Computed values

Within EAM (force field), the (100) surface plane of MgNiTi (P4/nmm) (6.0 Å thick film) is found to have a surface energy of 1.14 J/m².